compound, case, method, remark, isotropic ³¹P hyperfine coupling constant [MHz], b(³¹P) (A∥ = a + 2b) [MHz]
gallium(III) phosphide (GaP), "substitutional Au on the Ga site (Au_Ga), charge -1, spin 1/2, about Cs symmetry, nucleus: P with 3 Ga at 2.31 to 2.35 Å and 1 Au at 2.40 Å, 3.85 Å from the atom with the most spin, mean of 2 alike", DD-PBE0 on HSE06 geometries, the isotropic part lacks core polarization, 47.3, 29.6